First-principles data

α-cristobalite-like CO2 in P41212, Sb substituting for C, 12.5% Sb by DFT-r2SCAN -> net spin magnetization integrated over the cell 1 Bohr magnetons, largest local magnetic moment (spin contribution) 0.257 Bohr magnetons
TaSi5C6 in No. 156 by GFN1-xTB (tight binding) -> bulk modulus K 188 GPa
ZrTa2C3 in No. 12, Sc on the Zr site (ScZr), 25% Sc doping by revPBE -> density of states within about 0.4 eV of the Fermi energy 0.269 states/eV per atom
wurtzite AlN in P63mc, C substituting for N, 1 in 18 by DFT-PBE -> a-axis length 3.156 angstrom, lattice constant c 5.013 angstrom, mean dopant-site bond length (CN = 4) 1.970 angstrom, relative variation of the volume per atom 0.969 %